Computed values

At the HISS+SOC level, Ag2Sn (space group I4/mmm) shows a calculated band gap of 0.00 eV. At the r²SCAN level, V3Se3S (space group Cm) shows a calculated band gap of 0.00 eV. At the HSE level, Y4P4Te3Se (space group Cm) shows a calculated band gap of 0.00 eV. According to HSE, Ga2Ti2O7 (space group P21/c) has a calculated band gap of 5.21 eV. At the HSE level, the (11-20) surface of BaTlAs (space group P3m1) (11.5 Å film) shows a calculated band gap of 0.93 eV. At the HSE level, TiNb3 (space group Fm-3m) shows a calculated band gap of 0.00 eV. According to r²SCAN, Mn2SnF6 (space group P-31m) has a calculated band gap of 2.62 eV. According to AM05, a LaInAl(11-20) slab (space group P-6m2) (11.9 Å thick film) has a calculated band gap of 0.00 eV.